Computed values

SevenNet-l3i5 (machine-learned potential) run on palladium silicide Pd2Si [#194] finished: C11 = 213.9 GPa, C12 = 244.1 GPa, C13 = 131.8 GPa, C33 = 167.2 GPa, C44 = 32.01 GPa
PET-OMAD-S (machine-learned potential) run on copper indium antimonide Cu3In2Sb [#123] (remark: doubtful: it relaxed to a cell whose proportions differ from the given one's by over 8%) finished: C11 = 85.52 GPa, C12 = 85.11 GPa, C13 = 81.74 GPa, C33 = 84.32 GPa, C44 = -1.34 GPa
r2SCAN run on tungsten selenide W3Se4 [#176], using the Nb3Se4 cell parameters finished: C11 = 42.75 GPa, C12 = 50.08 GPa, C13 = 27.89 GPa, C33 = 91.44 GPa, C44 = 41.22 GPa
PET-OMat-S (machine-learned potential) run on NiCo3Ag3Cu [P-4m2] finished: C11 = 133.6 GPa, C12 = 147.5 GPa, C13 = 115.5 GPa, C33 = 175.8 GPa, C44 = 51.11 GPa
r2SCAN run on BGa2InN4 [#160] (remark: doubtful: the cell is unstable against strain in DFT) finished: C11 = -1691 GPa, C12 = 2114 GPa, C13 = 103.6 GPa, C33 = 484.5 GPa, C44 = -34.07 GPa
PET-OMat-S (machine-learned potential) run on intermetallic Ti3Ir4 [#139] finished: C11 = 184.9 GPa, C12 = 196.3 GPa, C13 = 186.3 GPa, C33 = 243.2 GPa, C44 = 49.68 GPa
MEAM (force field) run on intermetallic FePd [#221] (remark: not the ground state) finished: C11 = -309.7 GPa, C12 = 359.6 GPa, C44 = 92.99 GPa
CHGNet 0.3.0 (machine-learned potential) run on strontium rhenium rhodium oxide Sr2ReRhO6 [#148] finished: C11 = 175.6 GPa, C12 = 156.0 GPa, C13 = 119.2 GPa, C33 = 188.7 GPa, C44 = 10.43 GPa
SevenNet-0 (machine-learned potential) run on calcium osmium fluoride CaOsF6 [#166] (remark: doubtful: the cell is unstable against strain in DFT) finished: C11 = -604.0 GPa, C12 = 753.2 GPa, C13 = 34.71 GPa, C33 = 66.21 GPa, C44 = -295.8 GPa
PBEsol run on tungsten zinc silicide WZnSi2 [#119] (remark: doubtful: the cell is unstable against strain in DFT) finished: C11 = 148.0 GPa, C12 = 291.9 GPa, C13 = 108.6 GPa, C33 = 262.5 GPa, C44 = 1.96 GPa
SevenNet-l3i5 (machine-learned potential) run on K2GeBr6 [I4/m] finished: C11 = 17.85 GPa, C12 = 6.29 GPa, C13 = 9.24 GPa, C33 = 14.50 GPa, C44 = -0.30 GPa
rVV10 run on GeTeZn [#156], using the HgGeTe cell parameters finished: C11 = 24.72 GPa, C12 = -1.99 GPa, C13 = -3.73 GPa, C33 = 1.98 GPa, C44 = 0.29 GPa
r2SCAN run on AsSeTa [#129] (remark: doubtful: the cell is unstable against strain in DFT) finished: C11 = 88.78 GPa, C12 = 140.9 GPa, C13 = 104.8 GPa, C33 = 214.4 GPa, C44 = -9.02 GPa
r2SCAN run on V2CrFe9 [P4/mmm] (remark: doubtful: the cell is unstable against strain in DFT) finished: C11 = 104.9 GPa, C12 = 260.8 GPa, C13 = 149.7 GPa, C33 = 85.40 GPa, C44 = 23.88 GPa
SevenNet-l3i5 (machine-learned potential) run on Si3Sn [#225] (remark: doubtful: the cell is unstable against strain in DFT) finished: C11 = 56.96 GPa, C12 = 72.09 GPa, C44 = -75.51 GPa
PET-OMat-S (machine-learned potential) run on intermetallic HfNb2Cu [#123] finished: C11 = 193.9 GPa, C12 = 106.8 GPa, C13 = 101.2 GPa, C33 = 234.5 GPa, C44 = 57.28 GPa